Crystal & Space group & Functional & Result \\
\hline
Ba2Sr2Sn3Si & Imm2 & r²SCAN & ω_log (r2SCAN) 10.9 meV; r2SCAN product λ⟨ω²⟩ of EPC constant and mean square phonon frequency 36 meV² \\
PtZnGe (platinum zinc germanide) & #131 & r²SCAN & ω_log (r2SCAN) 6.6 meV; defect-free London length λ_L with the r2SCAN functional 43 nm; ξ_clean (r²SCAN) 148 nm; superconducting gap variation over the Fermi surface (r2SCAN) 46 %; r2SCAN product λ⟨ω²⟩ of EPC constant and mean square phonon frequency 145 meV² \\
LaCu3Al2 & Cmmm & r²SCAN & ω_log (r2SCAN) 16.7 meV; r2SCAN product λ⟨ω²⟩ of EPC constant and mean square phonon frequency 148 meV² \\
LuIr₂Si₂ (lutetium iridium silicide) & #129 & r²SCAN & ω_log (r2SCAN) 10.9 meV; defect-free London length λ_L with the r2SCAN functional 62 nm; ξ_clean (r²SCAN) 153 nm; superconducting gap variation over the Fermi surface (r2SCAN) 40 %; r2SCAN product λ⟨ω²⟩ of EPC constant and mean square phonon frequency 244 meV² \\
CaHSi & #63 & r²SCAN & ω_log (r2SCAN) 19.0 meV; defect-free London length λ_L with the r2SCAN functional 59 nm; ξ_clean (r²SCAN) 271 nm; superconducting gap variation over the Fermi surface (r2SCAN) 74 %; r2SCAN product λ⟨ω²⟩ of EPC constant and mean square phonon frequency 628 meV² \\
cubic Laves phase Al₂Ca & - & r²SCAN & ω_log (r2SCAN) 24.6 meV; r2SCAN product λ⟨ω²⟩ of EPC constant and mean square phonon frequency 234 meV²; B_c(0 K) 0 mT \\
intermetallic Ti₂ZnAl & #123 & r²SCAN & ω_log (r2SCAN) 20.2 meV; defect-free London length λ_L with the r2SCAN functional 56 nm; ξ_clean (r²SCAN) 1094 nm; r2SCAN product λ⟨ω²⟩ of EPC constant and mean square phonon frequency 234 meV² \\
LiTa₂S₄ (lithium tantalum sulfide) & #164 & r²SCAN & ω_log (r2SCAN) 15.3 meV; defect-free London length λ_L with the r2SCAN functional 94 nm; ξ_clean (r²SCAN) 88 nm; superconducting gap variation over the Fermi surface (r2SCAN) 36 %; r2SCAN product λ⟨ω²⟩ of EPC constant and mean square phonon frequency 271 meV² \\